Computed values

compound & symmetry & system & lab value & method & remark & mean electron effective mass [m_e] \\
\hline
LiO$_{3}$Br & R3m & - & - & PBE+D3 & - & 1.75 \\
Ag2AlGaTe4 & I-4 & - & - & PBE & - & 0.07 \\
NaNbS2 & P63/mmc & -1.5% uniaxial strain along [0001] & - & optB88-vdW & - & 0.59 \\
ordered Ga$_{0.25}$Al$_{0.75}$N & I$\bar{4}$2m & biaxially strained by -4.5% in the (100) plane & - & GLLB-SC & doubtful & 0.42 \\
2H-SnS2 & P-3m1 & -1% biaxial strain in the (0001) plane & - & PBEsol+D3(BJ) & - & 0.36 \\
LuYO3 & P3m1 & - & - & PBEsol & doubtful & 0.47 \\
B1 magnesium monoxide & - & - & - & PBE & - & 0.34 \\
ordered Ga$_{0.5}$Al$_{0.5}$N & P3m1 & - & - & optB88-vdW & - & 0.23 \\
O3-NaRhO$_{2}$ & R$\bar{3}$m & biaxially strained by -4.5% in the (0001) plane & - & MS2 & - & 0.74 \\
CsZnCl3 & Pm-3m & - & - & r²SCAN & - & 0.24 \\
zinc-blende carborundum & - & biaxially strained by +4.5% in the (110) plane & unstrained SiC (zincblende, F-43m): electron mass = 0.31 m_e & GFN1-xTB (tight binding) & - & 0.45 \\
Na3ScIn2S6 & C2/m & - & - & LDA & doubtful & 0.56 \\